Crystal; Symmetry; Case; Method; Computed widest gap near the Fermi level [eV]; Computed gap between filled and empty levels [eV]; expt.
InBiCu2Se4; No. 121; Sb(Bi) center, substitution level 1/4; DFT (r2SCAN); 0.627; 0.627; -
rocksalt calcia; -; Ru(Ca) center, substitution level 1/16; hybrid DFT (HSE06); 3.712; 3.712; undoped CaO (Fm-3m): band gap = 6.9 eV (direct, optical)